First-principles data

Calculations on In5MgO8 (F-43m, no. 216) with r²SCAN yield a density of states within about 0.4 eV of the Fermi level of 0.077 states/eV per atom.
Calculations on ZnLi3Rh8Ge4 (I4/mmm, no. 139) with GAM yield a density of states within about 0.4 eV of the Fermi level of 0.294 states/eV per atom.
Calculations on CrZr2HfN4 (C2, no. 5) (same cell size and shape as HfZr2TiN4) with HSE06 yield a density of states within about 0.4 eV of the Fermi level of 0.243 states/eV per atom, a spin polarisation near the Fermi level of -1.02 % and a largest spin moment on one atom of 2.947 μB.
Calculations on Ti2WCr3C6 (C2/m, no. 12) (uniaxial strain ε = -4.5% along [010]) with r²SCAN yield a density of states within about 0.4 eV of the Fermi level of 0.408 states/eV per atom, a spin polarisation near the Fermi level of 37.20 %, a largest spin moment on one atom of 2.202 μB, an energy relative to the unstrained cell of 28.27 meV/atom and a uniaxial stress, positive in tension of -20.66 GPa.
Calculations on Ru6Rh4CuNi (P3m1) with HSE06 yield a density of states within about 0.4 eV of the Fermi level of 0.829 states/eV per atom.
Calculations on InCu3AuAg (P-3m1, no. 164) (P-3m1-ordered, unlike-pair fraction 0%) with r²SCAN yield a density of states within about 0.4 eV of the Fermi level of 0.284 states/eV per atom and an energy relative to the P3m1 order of 23.36 meV/atom.
Calculations on AuAg7Ca2P4 (Pm, no. 6) with r²SCAN yield a density of states within about 0.4 eV of the Fermi level of 0.146 states/eV per atom.
With r²SCAN, we obtain for CoPtFeMn (Imm2, no. 44) (uniaxial strain ε = -1.2% along [100]) a density of states within about 0.4 eV of the Fermi level of 0.928 states/eV per atom and a largest spin moment on one atom of 3.385 μB.
With r²SCAN, we obtain for GaV2S4 (Fd-3m, no. 227) (remark: not the ground state; doubtful: the average over energy may be far from the value at the Fermi level itself, and can even change the other way) a density of states within about 0.4 eV of the Fermi level of 0.626 states/eV per atom.
With r2SCAN+D3(BJ), we obtain for Sb3Ga3N5As (P3m1, no. 156) (under 1 GPa) a density of states within about 0.4 eV of the Fermi level of 0.209 states/eV per atom.
Calculations on Pb7SiC4 (P3m1) (at 4 GPa) with r2SCAN+rVV10 yield a density of states within about 0.4 eV of the Fermi level of 0.292 states/eV per atom.
Calculations on TiAs4 (Cmmm, no. 65) with HISS+SOC yield a density of states within about 0.4 eV of the Fermi level of 0.303 states/eV per atom.